At the BEEF-vdW level, orthorhombic La₅AuSn₂ [Pbam] shows an electronic density of states near the Fermi level (within about 0.4 eV) of 1.136 states/eV per atom.
At the N12 level, the point defect V_Ca[0] (16-fold site) in monoclinic Ca₃Pt₆B₂Si [C2/m] (periodic cell with 36 atoms) shows an electronic density of states near the Fermi level (within about 0.4 eV) of 0.330 states/eV per atom.